First-principles data

## CoNi (R-3m)
DFT (r2SCAN) results
cobalt 3d occupation number per atom: 7.8
normalized first moment of the occupied Co 3d projected density of states about EF: -2.88 eV
nickel 3d occupation number per atom: 8.8
normalized first moment of the occupied Ni 3d projected density of states about EF: -2.38 eV